Computed values

Crystal	Symmetry	System	lab value	Method	Result
Au4Ag2Li3	C2/m, monoclinic	-	-	optPBE-vdW	DOS within ~0.4 eV of EF 0.249 states/eV per atom
HfNbPtS6	P3m1, trigonal	neutral S-on-Hf antisite, 36-atom simulation cell	-	LDA	DOS within ~0.4 eV of EF 0.238 states/eV per atom
Mn3PtNi4	Cmmm	Zn substituting for Pt, 1 in 4	-	GGA-PBEsol	DOS within ~0.4 eV of EF 0.912 states/eV per atom; degree of spin polarisation around EF 28.93 %; net spin magnetic moment per cell 49.94 Bohr magnetons; highest spin moment of any atom 3.386 Bohr magnetons
RhIr2Te6	C2/m, monoclinic	Bi-on-Te substitution (next to 3 Ir), 2.78% Bi doping	-	LDA	DOS within ~0.4 eV of EF 0.327 states/eV per atom
cubic perovskite SrFeO3	Pm-3m	-	ordered moment = 2.7 μB (cubic perovskite, for Fe, 77 K, stoichiometric, helical order)	r²SCAN	DOS within ~0.4 eV of EF 0.164 states/eV per atom; degree of spin polarisation around EF 11.82 %; highest spin moment of any atom 3.301 Bohr magnetons
IrRh2CoO8	Cmmm, orthorhombic	neutral vacancy on the Rh sublattice, 24-atom simulation cell	-	LDA	DOS within ~0.4 eV of EF 0.632 states/eV per atom; degree of spin polarisation around EF 0.11 %; highest spin moment of any atom 0.364 Bohr magnetons
TiCoNi2Al4	P4/mmm	Mg substituting for Ti, 1 in 4	-	optB88-vdW	DOS within ~0.4 eV of EF 0.540 states/eV per atom
SrZrCu10	Pmmm, orthorhombic	Ag-on-Cu substitution (site 2 of 5), 1/20 substitution	-	GGA-PBEsol	DOS within ~0.4 eV of EF 0.547 states/eV per atom